| Crystal | Symmetry | Case | Theory | Result |
|---|---|---|---|---|
| tetragonal Rb₂NaBiCl₆ | P4/mmm | on the lattice of Rb2AgBiCl6 | GGA-PBE | mean nearest-neighbour (NN) spacing 2.837 Å; mean Na-site bond distance (CN = 6) 2.824 Å |
| MoTe₂ | - | sheet, +4% biaxial strain in its plane | LDA | mean nearest-neighbour (NN) spacing 2.708 Å; thickness between the outermost atoms 3.482 Å; shortest Te–neighbor distance in the first coordination shell 2.708 Å; longest Te–neighbour distance in the first coordination sphere 2.708 Å |
| trigonal Ga₂AlAs₃ | P3m1 | -2.25% biaxial strain in the (0001) plane, other dimensions held | GGA-PBEsol | mean nearest-neighbour (NN) spacing 2.413 Å; shortest Al–neighbor distance in the first coordination shell 2.414 Å; longest Al–neighbour distance in the first coordination sphere 2.438 Å |
| rhombohedral YInAl₂N₄ | R3m | on the lattice of YInGa2N4 | GGA-PBEsol | mean nearest-neighbour (NN) spacing 2.222 Å; mean Al-site bond distance (CN = 6) 2.176 Å |